optB88-vdW run on CoPd5 (space group R32), Ir substituting for Co, 1 in 4 finished: density of states within about 0.4 eV of the Fermi level = 1.488 states/eV per atom, spin polarisation near the Fermi level = -35.45 %, net spin moment of the cell = 13.24 μB, largest spin moment on one atom = 2.117 μB
HSE06 hybrid DFT run on (101̄0)-oriented ScCuGe surface (space group #189), 16.7 Å thick finished: density of states within about 0.2 eV of the Fermi level = 0.111 states/eV per atom
HSE06 hybrid DFT run on (101̄1)-oriented Cr₂Pd₂C surface (space group #166), 9.6 Å thick finished: density of states within about 0.2 eV of the Fermi level = 0.353 states/eV per atom, spin polarisation near the Fermi level = 40.74 %, largest spin moment on one atom = 2.986 μB
r2SCAN meta-GGA run on Au6Ag5Cu (space group Immm) finished: density of states within about 0.4 eV of the Fermi level = 0.261 states/eV per atom